First-principles data

Ca3Ga4Al2 (space group C2/m), neutral Al-on-Ca antisite (13-fold site), 27-atom cell, from the pure elements by DFT (PBEsol) => defect formation energy 1.7 eV
Nb2RuCo3 (space group P63/mmc) by PET-OMat-S (machine-learned potential) => bulk modulus 219 GPa
PtS2Cl2 (space group C2/m), sheet, 1L nanosheet by HISS => ionization energy 7.8 eV
ordered Hf1.5Zr1.5Fe4In (space group Cm) by r2SCAN meta-GGA => energy of formation 0.0 eV/atom
TaPt (space group Pmma) by DFT (PBEsol) => elastic Debye temperature 342.1 K
ordered LaP0.2Sb0.8(1 0 0) surface (space group I4/mmm), d_slab = 9.0 Å by r2SCAN meta-GGA => surface energy 1.0 J/m2
Rh2CoCu2Al5 (space group Amm2) by DFT (PBEsol) => volume 13 Å³/atom
ZrPt2Se5Te (space group Cm), sheet, 1L nanosheet by optB88-vdW => hole mass (harmonic mean over directions) 0.643 m_e